* K2CeInCl8 (space group P2/m): r2SCAN+U shifted to the HSE06 gap 589 nm refractive index along an indicatrix axis inclined at 35° to a 1.60, b-axis refractive index at 589 nm 1.65, refractive index (589 nm, 37° from c) 1.67